Computed values

AlBi₂O₆Sc (P4/mmm), at 8 GPa | HSE06 hybrid DFT | computed band-gap energy 2.1 eV
GeSi₃ (Pm), biaxially strained by -4.5% in the (001) plane | DFT (PBEsol) | computed band-gap energy 0.0 eV
HfSiO4 (F-43m), at 1.5 GPa | HSE06@PBE | computed band-gap energy 6.4 eV; vs observed: HfSiO4 (amorphous) at ambient pressure: band gap = 6.0 eV
germanium dihydride (P4₃2₁2) | HSE06@PBE (remark: doubtful: the k-points may have missed a band edge, or a crossing of bands) | computed band-gap energy 1.6 eV
WZ aluminium arsenide, -3.6% axial strain along [112̄0] at fixed cross-section | GW (G0W0 from PBE) | computed band-gap energy 2.1 eV; vs observed: unstrained AlAs (zinc blende, F-43m): band gap = 2.2 eV (300 K)
Pb₃S₆Sn₂Zn (P4mm), at 1 GPa | r2SCAN meta-GGA | computed band-gap energy 0.4 eV
S₃SeW₂ (Cm), uniaxial [010] strain of -1.5% | SCAN | computed band-gap energy 1.0 eV
CsF₂IPb (P4/mmm) | r2SCAN meta-GGA | computed band-gap energy 2.5 eV
Mn₃S₂Te (P3m1) | optB86b-vdW (remark: not the ground state) | computed band-gap energy 0.0 eV
Hf₂N₄TiZr (Cmmm), [001]–[010] shear strain: +5.4% | PW91 | computed band-gap energy 0.0 eV
CoSiV (F4̄3m) | GW (G0W0 from PBE) | computed band-gap energy 0.9 eV
FeCo2NiB4 (Pm), at 4 GPa | DFT-LDA | computed band-gap energy 0.0 eV
Y2Al3BN6 (P3m1) | HSE06 hybrid DFT | computed band-gap energy 2.9 eV
O3-NaO₂Sc | HSE06 hybrid DFT | computed band-gap energy 5.8 eV
Al₆HfO₁₂Sr (C2), biaxially strained by +1.5% in the (001) plane | HSE06@PBE | computed band-gap energy 5.1 eV
CMoNTa (Pmm2) | DFT (PBE) | computed band-gap energy 0.0 eV
scheelite zirconium orthogermanate, uniaxial [001] strain of +1.5% | HSE06@PBE | computed band-gap energy 6.0 eV
lead(II) titanate (Pm3̄m), lattice parameters set to PbZrO₃ values | PBEsol0 | computed band-gap energy 3.5 eV
CdHgSSe (R3m) | HSE06 hybrid DFT | computed band-gap energy 0.8 eV
rocksalt lutetium(III) nitride | PBEsol+SOC | computed band-gap energy 0.0 eV; vs observed: band gap = 1.55 eV (rock-salt)
Mg₃O₄Zn (Pm3̄m) | DFT (PBEsol) | computed band-gap energy 2.2 eV
AlB3P4 (Pmm2) | GFN1-xTB (tight binding) | computed band-gap energy 0.0 eV
AsGaIn₃N₃ (Amm2), [001]–[100] shear strain: +1.5% | DFT (PBEsol) | computed band-gap energy 0.0 eV
Ge3Si3N8 (P-6), +1% biaxial strain in the (0001) plane | HSE06@PBE | computed band-gap energy 4.3 eV